Relaxed structures from a DFT study of these cases:
- an O vacancy with added 2 H near the interface of SiO2 on the polar faces of GaN
- an O vacancy near the interface of SiO2 on the polar faces of GaN

They can include metastable forms and reference structures, such as a clean host or a free molecule. Learned potentials proposed many of the starting structures, and made any amorphous part.

A periodic cell (Ga79H8N75O72Si33, charge +2), relaxed in r2SCAN:
267
Lattice="11.4786 0 0 -0.4415 11.4701 0 0.483 -0.349 25.1699" pbc="T T T"
N 8.472 7.229 0.526
N 2.308 8.878 0.453
N 4.613 11.148 0.606
N 9.399 4.21 0.715
N 3.238 5.764 0.727
N 0.132 6.505 0.734
N 5.425 8.05 0.693
N 6.264 4.914 0.754
N 10.725 9.595 0.841
N 1.905 0.491 0.868
N 10.337 1.217 0.919
N 7.218 1.958 0.905
N 1.031 3.498 0.862
N 7.741 10.391 0.856
N 4.133 2.756 0.976
Ga 4.087 9.385 1.209
Ga 3.74 0.916 1.341
Ga 8.032 5.459 1.267
Ga 1.895 7.091 1.264
Ga 10.271 7.766 1.251
Ga 7.216 8.585 1.322
Ga 1.043 10.123 1.332
Ga 6.776 0.147 1.381
Ga 8.999 2.459 1.438
Ga 2.785 4.028 1.437
Ga 11.141 4.765 1.367
Ga 5.016 6.238 1.367
Ga 0.584 1.736 1.508
Ga 5.904 3.219 1.527
Ga 9.474 10.922 1.499
N 4.119 9.357 3.222
N 3.708 0.928 3.34
N 11.18 4.756 3.337
N 8.092 5.529 3.267
N 5.018 6.293 3.317
N 1.928 7.083 3.254
N 10.282 7.814 3.252
N 7.221 8.575 3.284
N 1.05 10.109 3.3
N 6.784 0.159 3.357
N 0.615 1.715 3.439
N 8.986 2.469 3.402
N 5.905 3.226 3.449
N 2.798 4.012 3.379
N 9.449 10.883 3.431
Ga 3.246 5.809 3.932
Ga 0.151 6.562 3.89
Ga 8.539 7.298 3.923
Ga 5.445 8.091 3.903
Ga 2.38 8.851 3.92
Ga 10.771 9.577 3.944
Ga 4.575 11.117 3.947
Ga 1.945 0.416 3.965
Ga 10.323 1.205 4.024
Ga 7.227 1.937 4.01
Ga 4.12 2.715 3.989
Ga 1.035 3.51 4.001
Ga 9.408 4.272 3.958
Ga 6.349 5.035 3.97
Ga 7.669 10.352 3.963
N 1.941 0.424 5.942
N 9.42 4.274 5.924
N 6.353 5.042 5.935
N 3.271 5.804 5.889
N 0.171 6.567 5.877
N 8.553 7.317 5.899
N 5.471 8.096 5.887
N 2.394 8.865 5.895
N 10.787 9.601 5.913
N 7.687 10.363 5.937
N 4.589 11.13 5.929
N 10.339 1.2 5.991
N 7.23 1.956 5.968
N 4.133 2.732 5.955
N 1.051 3.501 5.954
Ga 6.801 0.163 6.545
Ga 3.705 0.938 6.538
Ga 9.001 2.485 6.541
Ga 5.908 3.257 6.542
Ga 2.818 4.035 6.535
Ga 11.194 4.783 6.506
Ga 5.026 6.32 6.533
Ga 1.95 7.075 6.49
Ga 10.316 7.832 6.521
Ga 7.233 8.583 6.546
Ga 9.462 10.863 6.547
Ga 0.639 1.712 6.568
Ga 8.111 5.551 6.564
Ga 4.155 9.348 6.551
Ga 1.061 10.113 6.553
N 1.984 7.079 8.432
N 6.821 0.172 8.521
N 3.712 0.953 8.515
N 9.01 2.476 8.501
N 5.914 3.272 8.525
N 2.82 4.051 8.496
N 11.198 4.777 8.462
N 8.117 5.555 8.545
N 5.041 6.329 8.503
N 10.32 7.849 8.49
N 7.253 8.594 8.529
N 4.177 9.354 8.543
N 9.49 10.862 8.534
N 0.665 1.719 8.579
N 1.069 10.121 8.551
Ga 0.213 6.578 8.995
Ga 10.335 1.199 9.07
Ga 7.241 1.973 9.082
Ga 4.121 2.764 9.08
Ga 1.064 3.563 9.105
Ga 9.445 4.261 9.114
Ga 2.39 8.825 9.126
Ga 7.717 10.369 9.138
Ga 4.602 11.162 9.096
Ga 1.987 0.411 9.167
Ga 6.338 5.072 9.152
Ga 3.284 5.824 9.161
Ga 8.577 7.335 9.178
Ga 5.513 8.069 9.176
Ga 10.802 9.582 9.195
N 0.275 6.588 10.871
N 10.375 1.203 11.048
N 4.115 2.784 11.032
N 7.22 1.981 11.065
N 1.035 3.578 11.132
N 9.44 4.23 11.069
N 3.305 5.822 11.091
N 2.426 8.838 11.092
N 7.774 10.405 11.112
N 4.597 11.181 11.084
N 6.301 5.077 11.171
N 8.575 7.336 11.173
N 5.537 8.09 11.209
N 2.006 0.44 11.277
N 10.838 9.539 11.266
Ga 0.657 1.762 11.397
Ga 4.183 9.37 11.447
Ga 5.891 3.265 11.459
Ga 6.854 0.179 11.646
Ga 11.175 4.912 11.598
Ga 3.802 1.046 11.743
Ga 9.004 2.465 11.687
Ga 8.098 5.516 11.715
Ga 10.406 7.643 11.689
Ga 9.545 10.893 11.671
Ga 2.833 4.085 11.808
Ga 1.954 7.037 11.786
Ga 7.3 8.643 11.867
Ga 1.15 10.053 11.902
Ga 4.97 6.332 11.963
O 10.64 6.046 13.066
H 2.834 3.931 13.322
H 1.716 6.929 13.287
O 6.522 -0.116 13.433
H 10.392 -0.108 13.395
O 8.81 1.859 13.395
O 4.741 1.542 13.46
O 8.157 5.312 13.499
H 5.491 0.763 13.554
O 7.323 9.025 13.658
O 1.357 9.774 13.671
O 4.786 6.396 13.784
Si 9.574 5.546 14.215
Si 9.548 0.848 14.368
Si 6.87 10.338 14.469
O 5.949 3.49 14.847
O 10.042 4.145 14.856
O 3.124 8.09 14.89
Si 4.821 2.313 14.974
Si 2.263 9.464 14.967
O 8.181 11.179 15
Si 3.894 6.675 15.114
O 3.355 10.679 15.059
O 10.579 1.597 15.339
O 3.376 2.867 15.341
O 2.785 5.468 15.286
O 9.581 6.753 15.285
O 0.894 3.512 15.61
O 5.845 10.131 15.691
O 5.323 1.131 15.944
Si 10.825 3.151 15.859
Si 2.396 4.033 15.925
O 7.32 5.735 15.977
Si 6.694 4.226 16.127
Si 4.542 11.006 16.116
O 1.378 9.454 16.295
Si 8.45 6.852 16.431
O 4.739 6.76 16.53
O 8.088 8.426 16.633
O 7.806 3.186 16.659
O 10.376 9.818 16.881
O 5.519 4.383 17.233
O 10.258 3.247 17.378
O 2.505 4.093 17.502
Si 0.376 9.542 17.539
Si 8.897 9.551 17.508
O 4.089 10.674 17.606
O 7.945 10.846 17.694
Si 5.202 5.872 17.839
O 9.055 6.382 17.849
Si 8.738 3.104 18.003
O 0.431 8.136 18.352
O 0.826 10.768 18.517
O 6.551 6.33 18.658
O 8.521 1.716 18.773
Si 2.663 4.817 18.927
O 3.997 5.747 18.896
Si 7.912 0.236 19.001
O 8.294 4.266 19.043
O 9.252 9.095 19.022
Si 4.789 -0.237 19.116
Si 8.085 5.879 19.055
O 6.323 0.25 19.156
O 1.384 5.76 19.202
O 3.894 1.095 19.328
Si 0.931 7.255 19.624
O 2.808 3.593 19.944
Si 1.11 -0.202 20.068
O 3.986 9.991 20.097
O 1.559 1.334 20.333
Si 3.033 2.048 20.332
O 2.229 7.971 20.265
O 8.056 11.009 20.344
O 8.563 6.518 20.45
Si 9.336 10.027 20.362
O 10.603 11.021 20.456
O 11.182 7.083 20.68
Si 2.802 9.308 20.976
O 1.587 10.374 21.045
Si 9.71 7.297 21.301
O 9.388 8.878 21.478
O 3.891 2.183 21.694
O 5.355 0.064 22.318
O 3.21 8.906 22.495
Si 4.823 1.492 22.807
O 9.63 6.719 22.832
O 5.734 8.981 23.399
O 4.927 4.488 23.509
O 11.077 4.594 23.55
O 9.784 2.234 23.639
O 6.043 2.257 23.565
O 2.336 5.069 23.57
O 1.083 7.673 23.553
O 1.142 1.218 23.747
O 8.373 4.419 23.652
O 6.975 6.575 23.669
O 7.807 -0.231 23.807
O 4.286 6.931 23.817
Si 2.265 8.713 23.811
Ga 5.62 10.724 23.758
O 9.934 10.663 23.83
Ga 0.764 5.91 23.933
O 8.331 8.646 23.858
O 1.636 10.22 23.894
O 3.724 1.03 23.978
Ga 6.611 4.019 23.963
Si 8.527 7.058 23.958
Ga 10.877 0.906 24.105
Si 9.804 3.777 24.055
Si 3.788 5.404 24.094
Si 5.743 7.584 24.088
Si 8.465 10.186 24.249
Si 2.324 0.296 24.275
H 7.678 1.579 25.047
H 1.52 3.094 25.007
H 11.156 9.369 24.994
H 4.703 2.433 25.129

A periodic cell (Ga79H8N75O72Si33, charge +2), relaxed in r2SCAN:
267
Lattice="11.4786 0 0 -0.4415 11.4701 0 0.483 -0.349 25.1699" pbc="T T T"
N 2.307 8.898 0.439
N 8.47 7.256 0.518
N 4.606 11.171 0.596
N 9.395 4.235 0.711
N 6.261 4.936 0.75
N 3.232 5.788 0.728
N 0.126 6.529 0.734
N 5.423 8.069 0.69
N 10.724 9.618 0.829
N 7.736 10.404 0.838
N 1.906 0.517 0.851
N 10.329 1.237 0.91
N 7.213 1.979 0.893
N 1.026 3.525 0.858
N 4.128 2.78 0.969
Ga 4.084 9.406 1.203
Ga 3.738 0.94 1.341
Ga 8.028 5.484 1.266
Ga 1.89 7.115 1.265
Ga 10.266 7.791 1.253
Ga 7.212 8.602 1.323
Ga 1.042 10.146 1.318
Ga 6.773 0.166 1.368
Ga 8.993 2.483 1.432
Ga 2.779 4.051 1.442
Ga 11.135 4.789 1.37
Ga 5.011 6.258 1.367
Ga 0.579 1.759 1.495
Ga 5.9 3.241 1.522
Ga 9.467 10.94 1.489
N 4.113 9.376 3.217
N 6.779 0.179 3.342
N 3.705 0.951 3.333
N 11.17 4.781 3.338
N 8.087 5.553 3.267
N 5.009 6.314 3.319
N 1.919 7.105 3.257
N 10.274 7.838 3.255
N 7.215 8.594 3.284
N 1.042 10.129 3.288
N 0.607 1.74 3.423
N 8.978 2.496 3.391
N 5.899 3.247 3.443
N 2.792 4.038 3.384
N 9.442 10.903 3.421
Ga 1.937 0.439 3.947
Ga 3.239 5.835 3.943
Ga 0.142 6.585 3.896
Ga 8.533 7.319 3.934
Ga 5.437 8.11 3.905
Ga 2.373 8.874 3.919
Ga 10.763 9.601 3.947
Ga 4.572 11.137 3.942
Ga 10.313 1.229 4.012
Ga 7.224 1.956 4.003
Ga 4.115 2.739 3.991
Ga 1.025 3.533 3.999
Ga 9.399 4.293 3.965
Ga 6.344 5.056 3.968
Ga 7.662 10.374 3.96
N 1.931 0.447 5.91
N 1.035 3.526 5.949
N 9.408 4.295 5.933
N 6.346 5.063 5.93
N 3.26 5.835 5.911
N 0.156 6.59 5.886
N 8.544 7.335 5.918
N 5.463 8.111 5.893
N 2.384 8.884 5.898
N 10.776 9.623 5.922
N 7.673 10.384 5.931
N 4.585 11.146 5.92
N 10.324 1.225 5.967
N 7.228 1.974 5.955
N 4.127 2.756 5.958
Ga 3.69 0.949 6.523
Ga 5.916 3.275 6.535
Ga 2.8 4.057 6.529
Ga 11.18 4.805 6.519
Ga 5.03 6.334 6.545
Ga 1.926 7.103 6.503
Ga 10.307 7.853 6.539
Ga 7.223 8.61 6.549
Ga 4.148 9.368 6.55
Ga 1.058 10.149 6.547
Ga 9.444 10.899 6.543
Ga 6.794 0.189 6.551
Ga 0.625 1.724 6.551
Ga 8.993 2.5 6.558
Ga 8.096 5.563 6.585
N 6.812 0.2 8.52
N 3.695 0.96 8.484
N 0.652 1.724 8.521
N 9.002 2.493 8.512
N 5.931 3.286 8.504
N 2.797 4.078 8.504
N 11.184 4.801 8.479
N 5.052 6.332 8.534
N 1.94 7.112 8.466
N 10.308 7.87 8.533
N 7.235 8.62 8.535
N 4.166 9.367 8.544
N 1.074 10.169 8.535
N 9.463 10.909 8.517
N 8.091 5.559 8.573
Ga 4.144 2.765 8.984
Ga 10.353 1.239 9.116
Ga 7.237 1.993 9.136
Ga 1.015 3.524 9.088
Ga 9.435 4.268 9.143
Ga 3.275 5.875 9.103
Ga 0.184 6.577 9.06
Ga 2.374 8.872 9.127
Ga 10.796 9.662 9.129
Ga 4.594 11.188 9.088
Ga 1.964 0.47 9.219
Ga 6.329 5.042 9.233
Ga 8.533 7.342 9.166
Ga 5.501 8.09 9.187
Ga 7.703 10.402 9.154
N 4.106 2.806 10.91
N 0.19 6.602 10.997
N 10.402 1.251 11.05
N 7.212 1.995 11.105
N 1.028 3.552 11.089
N 9.454 4.232 11.083
N 3.281 5.871 11.096
N 2.415 8.856 11.098
N 7.758 10.415 11.123
N 4.592 11.208 11.062
N 2.018 0.475 11.25
N 8.541 7.342 11.187
N 5.512 8.095 11.231
N 10.841 9.656 11.18
Ga 2.802 4.079 11.298
N 6.3 5.021 11.288
Ga 10.343 7.848 11.439
Ga 4.178 9.413 11.455
Ga 9.52 10.973 11.647
Ga 6.826 0.206 11.72
Ga 3.813 1.082 11.71
Ga 9.011 2.452 11.718
Ga 5.827 3.173 11.721
Ga 11.191 4.845 11.691
Ga 8.135 5.494 11.773
Ga 1.913 7.09 11.792
Ga 0.641 1.77 11.856
Ga 4.987 6.326 11.948
Ga 7.278 8.67 11.895
Ga 1.157 10.129 11.87
O 4.897 2.053 13.151
H 1.763 6.953 13.305
H 10.379 -0.159 13.389
H 0.619 1.858 13.399
O 6.065 11.234 13.424
O 8.87 1.849 13.452
O 8.489 5.27 13.511
O 11.203 5.3 13.463
O 1.276 9.671 13.63
O 7.283 8.895 13.707
O 4.675 6.286 13.786
Si 9.549 0.77 14.4
Si 9.852 5.295 14.353
Si 6.845 10.269 14.447
H 1.779 5.763 14.569
Si 4.92 2.411 14.753
O 6.083 3.547 14.872
O 3.086 8.074 14.931
Si 2.214 9.474 14.917
O 3.326 10.661 14.894
O 8.176 11.079 14.986
O 3.431 3.035 15.072
Si 3.888 6.704 15.111
O 2.496 5.488 15.188
O 9.906 3.977 15.277
O 9.805 6.609 15.326
O 10.526 1.414 15.504
O 5.216 1.169 15.725
O 5.806 10.122 15.689
O 0.873 3.311 15.824
Si 2.358 3.886 15.907
O 7.437 5.675 15.994
Si 4.497 11.047 15.963
Si 10.78 2.922 16.095
Si 6.812 4.173 16.195
O 1.39 9.492 16.278
Si 8.614 6.759 16.417
O 4.63 6.583 16.539
O 8.208 8.33 16.591
O 7.839 3.081 16.787
O 10.394 9.829 16.869
O 5.621 4.326 17.289
O 2.762 4.166 17.391
Si 8.922 9.505 17.483
Si 0.387 9.555 17.525
O 3.975 10.766 17.454
O 10.284 2.975 17.641
O 7.947 10.781 17.698
Si 5.249 5.787 17.884
O 9.134 6.296 17.878
Si 8.718 2.981 18.163
O 0.454 8.138 18.325
O 0.832 10.776 18.506
O 6.597 6.32 18.64
O 8.392 1.622 18.94
Si 2.71 4.798 18.888
Si 4.692 -0.261 18.998
Si 7.844 0.107 19.025
O 1.412 5.738 19.037
O 4.073 5.68 18.979
O 9.279 9.035 18.994
O 6.254 0.085 19.097
O 8.298 4.22 19.126
Si 8.125 5.838 19.069
O 3.878 1.117 19.252
Si 0.935 7.201 19.564
O 2.699 3.53 19.849
O 3.822 9.989 19.98
Si 1.062 -0.247 20.068
O 2.24 7.865 20.242
Si 3.027 2.017 20.303
Si 9.329 9.971 20.334
O 1.589 1.248 20.397
O 7.971 10.84 20.355
O 10.524 11.06 20.375
O 8.57 6.506 20.46
O 11.2 6.969 20.623
Si 2.73 9.249 20.931
O 1.432 10.213 21.025
Si 9.753 7.251 21.291
O 9.505 8.844 21.454
O 3.93 2.218 21.625
O 5.32 0.072 22.311
O 3.196 8.889 22.443
Si 4.824 1.523 22.776
O 9.65 6.713 22.834
O 5.722 9.001 23.4
O 6.058 2.277 23.52
O 4.917 4.494 23.52
O 1.075 7.702 23.547
O 9.777 2.257 23.634
O 8.372 4.443 23.647
O 11.085 4.605 23.551
O 2.332 5.1 23.564
O 1.129 1.232 23.735
O 6.978 6.598 23.66
Ga 5.609 10.748 23.749
O 7.798 -0.216 23.791
O 4.289 6.946 23.811
Si 2.273 8.731 23.788
O 8.342 8.665 23.816
O 9.927 10.685 23.813
O 3.705 1.111 23.944
Ga 0.759 5.936 23.937
Si 8.534 7.078 23.946
O 1.689 10.255 23.862
Ga 6.61 4.036 23.956
Ga 10.867 0.926 24.1
Si 9.803 3.799 24.053
Si 3.784 5.424 24.098
Si 5.744 7.603 24.085
Si 8.46 10.202 24.231
Si 2.33 0.333 24.259
H 7.675 1.602 25.036
H 1.517 3.13 25.004
H 11.15 9.384 24.981
H 4.68 2.458 25.122

A periodic cell (Ga79H8N75O72Si33, charge +1, net moment 1 μB), relaxed in r2SCAN:
267
Lattice="11.4786 0 0 -0.4415 11.4701 0 0.483 -0.349 25.1699" pbc="T T T"
N 2.312 8.867 0.438
N 8.468 7.22 0.517
N 4.607 11.135 0.604
N 9.394 4.199 0.703
N 6.262 4.898 0.747
N 3.236 5.751 0.717
N 0.129 6.497 0.721
N 5.422 8.033 0.688
N 10.72 9.582 0.83
N 7.733 10.376 0.849
N 1.9 0.479 0.852
N 10.328 1.204 0.91
N 7.212 1.943 0.901
N 1.023 3.486 0.851
N 4.127 2.74 0.969
Ga 4.084 9.369 1.214
Ga 3.731 0.901 1.348
Ga 8.028 5.448 1.268
Ga 1.893 7.08 1.261
Ga 10.266 7.753 1.253
Ga 7.21 8.569 1.327
Ga 1.04 10.107 1.32
Ga 6.77 0.132 1.389
Ga 8.992 2.448 1.439
Ga 2.777 4.013 1.434
Ga 11.135 4.755 1.363
Ga 5.012 6.221 1.367
Ga 0.577 1.721 1.502
Ga 5.897 3.203 1.527
Ga 9.467 10.907 1.498
N 1.915 7.064 3.247
N 10.268 7.794 3.248
N 4.108 9.335 3.22
N 3.696 0.905 3.333
N 11.163 4.738 3.325
N 8.08 5.508 3.261
N 5.007 6.272 3.312
N 7.209 8.554 3.285
N 1.037 10.088 3.286
N 6.772 0.137 3.356
N 0.6 1.694 3.425
N 8.972 2.451 3.394
N 5.892 3.204 3.444
N 2.785 3.992 3.37
N 9.435 10.863 3.425
Ga 3.235 5.788 3.935
Ga 0.138 6.539 3.895
Ga 8.526 7.273 3.932
Ga 5.43 8.066 3.913
Ga 2.366 8.833 3.924
Ga 10.758 9.558 3.949
Ga 1.93 0.394 3.964
Ga 10.308 1.186 4.028
Ga 7.216 1.916 4.017
Ga 4.105 2.693 3.995
Ga 1.018 3.489 3.997
Ga 9.393 4.251 3.967
Ga 6.336 5.012 3.976
Ga 7.657 10.332 3.976
Ga 4.562 11.095 3.956
N 1.919 0.397 5.925
N 4.111 2.702 5.949
N 1.023 3.474 5.933
N 9.394 4.245 5.926
N 6.334 5.012 5.929
N 3.254 5.78 5.883
N 0.149 6.537 5.873
N 8.531 7.281 5.903
N 5.449 8.063 5.893
N 2.373 8.843 5.893
N 10.767 9.574 5.912
N 7.665 10.337 5.946
N 4.571 11.101 5.929
N 10.315 1.174 5.981
N 7.213 1.927 5.965
Ga 3.676 0.906 6.549
Ga 5.889 3.227 6.55
Ga 2.785 4.008 6.532
Ga 11.171 4.748 6.521
Ga 1.929 7.05 6.49
Ga 10.295 7.802 6.527
Ga 6.777 0.142 6.564
Ga 0.618 1.685 6.574
Ga 8.981 2.454 6.565
Ga 8.083 5.513 6.592
Ga 5.01 6.281 6.552
Ga 7.213 8.55 6.553
Ga 4.135 9.321 6.561
Ga 1.041 10.096 6.568
Ga 9.446 10.842 6.561
N 1.956 7.053 8.424
N 6.788 0.149 8.541
N 3.675 0.908 8.509
N 0.638 1.684 8.538
N 8.984 2.439 8.516
N 5.89 3.232 8.507
N 2.774 4.025 8.469
N 11.165 4.735 8.466
N 5.025 6.276 8.519
N 10.289 7.808 8.49
N 7.227 8.552 8.529
N 9.468 10.836 8.541
N 8.072 5.505 8.572
N 4.153 9.32 8.552
N 1.044 10.105 8.553
Ga 4.087 2.737 9.047
Ga 0.188 6.531 8.993
Ga 10.341 1.186 9.115
Ga 7.21 1.963 9.13
Ga 1.029 3.495 9.145
Ga 9.418 4.22 9.145
Ga 2.354 8.8 9.127
Ga 7.691 10.335 9.12
Ga 4.564 11.135 9.113
Ga 1.937 0.414 9.238
Ga 6.295 4.992 9.229
Ga 3.249 5.784 9.154
Ga 8.547 7.283 9.188
Ga 5.486 8.022 9.179
Ga 10.784 9.544 9.187
N 4.034 2.765 10.935
N 0.245 6.555 10.863
N 10.353 1.173 11.056
N 7.182 1.957 11.104
N 0.99 3.537 11.106
N 9.404 4.185 11.105
N 3.272 5.803 11.077
N 2.387 8.806 11.087
N 7.731 10.35 11.095
N 4.571 11.137 11.144
N 8.54 7.272 11.184
N 5.507 8.043 11.207
N 1.982 0.416 11.267
N 6.247 4.963 11.251
N 10.811 9.498 11.265
Ga 4.142 9.316 11.446
Ga 6.814 0.146 11.584
Ga 11.163 4.862 11.593
Ga 9.521 10.866 11.573
Ga 3.767 1.062 11.737
Ga 8.988 2.399 11.717
Ga 5.751 3.133 11.705
Ga 10.379 7.601 11.684
Ga 2.771 4.041 11.756
Ga 8.049 5.441 11.76
Ga 1.921 7.004 11.777
Ga 7.272 8.591 11.838
Ga 0.611 1.76 11.874
Ga 1.134 10.063 11.891
Ga 4.937 6.271 11.961
O 10.655 6.035 13.063
O 4.911 2.026 13.202
H 2.808 3.984 13.281
H 1.71 6.922 13.285
H 10.585 -0.055 13.428
O 6.86 0.055 13.49
O 8.823 1.776 13.48
O 8.184 5.316 13.554
O 7.285 9.011 13.635
H 7.302 0.914 13.711
O 1.35 9.761 13.666
O 4.791 6.421 13.786
Si 9.616 5.553 14.233
Si 9.738 0.802 14.384
Si 7.042 10.304 14.526
Si 4.922 2.449 14.797
O 6.046 3.638 14.851
O 10.1 4.166 14.896
O 3.145 8.124 14.902
Si 2.299 9.505 14.935
O 3.417 10.709 14.943
O 8.383 11.087 15.029
Si 3.912 6.707 15.115
O 3.48 2.933 15.312
O 2.801 5.513 15.314
O 9.642 6.779 15.293
O 10.627 1.617 15.434
O 5.404 1.2 15.708
O 0.961 3.522 15.665
O 5.911 10.2 15.653
Si 10.888 3.177 15.9
Si 2.47 4.05 15.923
O 7.363 5.833 16.02
Si 4.594 11.11 15.986
Si 6.754 4.315 16.153
O 1.466 9.565 16.301
Si 8.516 6.926 16.435
O 4.767 6.807 16.532
O 8.167 8.515 16.603
O 7.865 3.269 16.679
O 10.445 9.905 16.876
O 5.587 4.449 17.271
O 10.314 3.304 17.422
O 2.606 4.111 17.507
Si 0.444 9.61 17.528
Si 8.965 9.639 17.496
O 4.137 10.84 17.496
O 8.002 10.926 17.692
Si 5.241 5.938 17.847
O 9.098 6.484 17.873
Si 8.787 3.176 18.023
O 0.469 8.185 18.312
O 0.881 10.815 18.535
O 6.582 6.417 18.673
O 8.541 1.792 18.799
Si 2.712 4.868 18.916
O 4.036 5.814 18.908
Si 4.81 -0.155 19.038
Si 7.946 0.302 19.002
O 9.307 9.173 19.01
O 6.355 0.291 19.139
O 8.34 4.35 19.053
Si 8.115 5.961 19.06
O 1.422 5.811 19.167
O 3.929 1.181 19.283
Si 0.958 7.303 19.59
O 2.843 3.665 19.965
O 3.974 10.06 20.002
Si 1.149 -0.14 20.076
O 2.244 8.038 20.23
O 1.6 1.397 20.321
Si 3.074 2.111 20.314
O 8.091 11.065 20.342
Si 9.378 10.09 20.361
O 8.58 6.594 20.46
O 10.64 11.091 20.462
O 11.206 7.129 20.647
Si 2.831 9.37 20.942
O 1.624 10.442 21.06
Si 9.747 7.351 21.301
O 9.44 8.936 21.473
O 3.937 2.202 21.674
O 5.352 0.052 22.321
O 3.238 8.93 22.455
Si 4.832 1.489 22.801
O 9.657 6.751 22.824
O 5.733 8.973 23.402
O 4.935 4.486 23.501
O 11.074 4.598 23.538
O 1.126 7.656 23.513
O 6.053 2.249 23.562
O 9.79 2.233 23.62
O 8.376 4.422 23.635
O 2.34 5.05 23.561
O 1.133 1.197 23.73
O 6.979 6.571 23.657
O 7.801 -0.238 23.8
O 4.282 6.925 23.803
O 8.327 8.643 23.841
Si 2.298 8.706 23.78
Ga 5.612 10.716 23.769
O 9.925 10.658 23.822
Ga 0.774 5.904 23.927
Si 8.533 7.056 23.948
O 1.657 10.208 23.876
O 3.713 1.041 23.955
Si 9.805 3.774 24.046
Ga 6.616 4.013 23.963
Ga 10.869 0.899 24.104
Si 3.789 5.393 24.088
Si 5.743 7.573 24.085
Si 8.458 10.179 24.246
Si 2.324 0.287 24.261
H 7.669 1.56 25.044
H 1.515 3.082 24.997
H 11.148 9.354 24.983
H 4.693 2.415 25.124
